Computed values

Q: What does r2SCAN+rVV10 give for the (010) surface of CsMgGaTe3 [Cmcm]?
A: The depth of the valence band maximum below the vacuum level in semilocal DFT is 2.54 eV and the electron affinity (semilocal DFT) is 1.68 eV.

Q: What does r2SCAN+rVV10 give for Ta5MoTe4 [Cmmm]?
A: The E_form is -0.25 eV/atom.

Task: estimate the r²SCAN result for Sr8La4Cu3O6N6 [Immm].
Answer: modulus of rigidity 55 GPa and Young modulus 139 GPa

Q: What does r²SCAN give for the (01-1) surface of Na3CuAl4O8 [P1]?
A: The specific surface energy is 1.30 J m-2.

Task: estimate the r2SCANh result for Ge23RuN32 [P-43m].
Answer: theoretical Eg 1.79 eV

Q: What does r²SCAN give for Hg3MoTe2 [P-6m2]?
A: The atomic volume is 28.3 Å^3/atom.

Q: What does r²SCAN give for CoAl2 [Fm-3m]?
A: The atomic volume is 14.7 Å^3/atom.

Q: What does an optimally tuned hybrid (PBE-based, with a spin-orbit correction) give for Li4GaAl3O8 [P1]?
A: The theoretical smallest vertical gap minus fundamental gap at the optimally tuned hybrid level is 0.07 eV.